| formula | symmetry | case | functional | remark | result |
|---|---|---|---|---|---|
| tetragonal Y2ZnAs2Se | I4/mmm, no. 139 | - | r²SCAN+rVV10 | - | volumetric mass density 5.66 g/cm^3; E_compound − E_competing phases 152 meV per atom; E_coh 4.54 eV atom⁻¹; density of states at the Fermi level 0.02 per eV per atom |
| Cs10MoAs14O3SI2 | P1 | (101) surface | r²SCAN+rVV10 | perhaps lowered by a distortion | surface energy per unit area 0.18 J/m2 |
| trigonal Na3PbTi2(CN2)6 | P-31m, no. 162 | - | r2SCAN | - | atomic volume 12.7 Å^3/atom |
| C15 YFe2 | Fd-3m, no. 227 | - | r2SCAN | - | atomic volume 16.6 Å^3/atom |
| rhombohedral Hf-Zr-Ti-Mn compound HfZrTi2Mn8 | R3m, no. 160 | - | r2SCAN | - | modulus of rigidity 85 GPa; E-modulus 179 GPa |
| δ-AgV2O5 | - | - | r²SCAN+U | - | volumetric mass density 5.10 g/cm^3; E_compound − E_competing phases -6 meV per atom |
| Ba4Ca3MgSi4 | Pm | - | r2SCAN | - | bulk modulus K 33 GPa |
| Sr4CuO5 | Cmcm | - | HSE06 | - | maximum local magnetic moment 0.67 μB; magnetization 0.00 T |
| triclinic LiNi(SO4)F | P-1, no. 2 | - | r²SCAN+U | - | volumetric mass density 3.47 g/cm^3; E_compound − E_competing phases 1 meV per atom |
| AgIn2O2(OH)4 | P-1 | - | HSE06 | - | theoretical smallest direct band-gap energy Eg,dir 3.01 eV; bandgap calculated with spin–orbit coupling (SOC) 2.66 eV |
| Tl2NiGeO5 | P21/m | - | r²SCAN+U | - | total magnetic moment per atom 0.00 μB/atom |
| rhombohedral iron antimonide Fe3Sb2 | R-3m, no. 166 | - | r²SCAN+rVV10 | - | total magnetic moment per atom 1.60 μB/atom |
| CsCl-type SrTe | Pm-3m, no. 221 | (110) face | r²SCAN+rVV10 | - | surface energy per unit area 0.52 J/m2 |
| rhombohedral bismuth copper iron oxide BiCu3Fe4O12 | R-3, no. 148 | - | r2SCAN | - | enthalpy of formation -1.24 eV atom⁻¹ |
| triclinic copper cobalt indium selenide CuCoIn2Se5 | P1, no. 1 | - | r²SCAN+rVV10 | - | enthalpy of formation -0.48 eV atom⁻¹ |
| hexagonal La-Sn compound La3Sn | P6_3/mmc, no. 194 | - | r2SCAN | - | total magnetic moment per atom 0.00 μB/atom |
| triclinic Hf2ON2 | P1, no. 1 | - | HSE06 | - | total magnetic moment per atom 0.00 μB/atom |
| orthorhombic Pt3Si | - | - | r2SCAN | - | total magnetic moment per atom 0.00 μB/atom |
| tetragonal Ba2LaTc2O6N | I4/mmm, no. 139 | (001) face | r2SCAN | - | VBM depth below vacuum 1.56 eV |
| Cr2ZnGe | I4/mmm | - | r2SCAN | - | atomic volume 14.4 Å^3/atom |
| MnGaVO4(AsO4) | P1 | - | HSE06 | the magnetic order is undecided | total magnetic moment per atom 0.33 μB/atom |
| rhombohedral magnesium molybdenum nitride MgMoN2 | R3m, no. 160 | - | r2SCAN | - | modulus of rigidity 191 GPa; E-modulus 461 GPa |
| rhombohedral zinc beryllium molybdenum nitride ZnBe3Mo4N8 | R3m, no. 160 | - | r2SCAN | - | volumetric mass density 6.62 g/cm^3; E_coh 5.36 eV atom⁻¹ |
| trigonal CoMnGaCrN4 | P3m1, no. 156 | - | r2SCAN | - | volumetric mass density 6.20 g/cm^3; E_compound − E_competing phases 96 meV per atom; E_coh 4.61 eV atom⁻¹; density of states at the Fermi level 0.30 per eV per atom |
| hexagonal Fe-Ru compound FeRu3 | P6_3/mmc, no. 194 | - | r2SCAN | - | maximum local magnetic moment 2.59 μB; magnetization 0.22 T; magnitude of the spin polarisation of the Fermi-level density of states 16 %; energy by which FM order is favored over the best competing order 6 meV per magnetic atom |
| tetragonal copper zinc oxide Cu2ZnO4 | I4_1/a, no. 88 | - | r²SCAN+U | - | volumetric mass density 6.30 g/cm^3; E_compound − E_competing phases 115 meV per atom |
| cubic vanadium nickel antimonide VNiSb | F-43m, no. 216 | double counting: fixed, kelvin: 600 | r²SCAN+DMFT at 600 K with a fixed double counting, paramagnetic | - | band gap of the paramagnetic state from DMFT 0.0 eV; maximum persistent local moment μ_loc (one Cartesian component, paramagnetic DMFT) 2.02 μB; largest single-axis instantaneous local moment from dynamical mean-field theory 2.59 μB |
| tetragonal Re-Fe compound ReFe | P4/nmm, no. 129 | - | r2SCAN | - | bulk modulus K 249 GPa |
| Mn4Ni | I4/m | (310) surface | r2SCAN | - | surface energy per unit area 1.56 J/m2 |
| CuAl3O6 | Cm | - | r2SCAN | - | atomic volume 9.6 Å^3/atom |
| orthorhombic Y2RuO5(O2) | Pmc2_1, no. 26 | - | r²SCAN+rVV10 | - | enthalpy of formation -2.25 eV atom⁻¹ |
| triclinic RhC2O5 | P1, no. 1 | - | r²SCAN+rVV10 | - | volumetric mass density 3.12 g/cm^3; E_compound − E_competing phases 90 meV per atom; E_coh 5.58 eV atom⁻¹; density of states at the Fermi level 0.15 per eV per atom |